DFT results

## BrF2Rb (#166), (0001) plane strained biaxially by -2.25%, remaining dimensions unchanged
PBEsol results
energy relative to the unstrained cell: 2.963 meV/atom
mean in-plane stress, positive in tension: -0.832 GPa

## Ag2FrRbTe2 (#164), [11-20]–[1-100] shear strain: +3.38%
rev-vdW-DF2 results
energy relative to the unstrained cell: 2.210 meV/atom
shear stress: 0.582 GPa

## ordered AgTe0.25S1.75 (#1), (001) plane strained biaxially by +3.6%, remaining dimensions unchanged
PET-OMat-S (machine-learned potential) results
energy relative to the unstrained cell: 11.70 meV/atom
mean in-plane stress, positive in tension: 2.054 GPa

## Pt3V2Zn (#123), uniaxially strained by +0.75% along [001]
SevenNet-l3i5 (machine-learned potential) results
energy relative to the unstrained cell: 0.351 meV/atom
uniaxial stress, positive in tension: 1.017 GPa

## bismuth oxyselenide (Bi2O2Se) (#139), uniaxially strained by -0.5% along [100]
r2SCAN results
energy relative to the unstrained cell: 0.175 meV/atom
uniaxial stress, positive in tension: -0.621 GPa

## AgK2O4Sb (#82), +2% biaxial strain parallel to (001)
PBEsol results
energy relative to the unstrained cell: 3.098 meV/atom
mean in-plane stress, positive in tension: 1.424 GPa

## ordered Cd0.75Hg0.25Te (#160), uniaxially strained by +0.75% along [1-100]
PBEsol results
energy relative to the unstrained cell: 0.241 meV/atom
uniaxial stress, positive in tension: 0.302 GPa

## magnesium indium selenide (MgIn2Se4) (#121), -0.8% biaxial strain parallel to (110)
PET-MAD-S 1.6 (machine-learned potential) results
energy relative to the unstrained cell: 0.860 meV/atom
mean in-plane stress, positive in tension: -0.598 GPa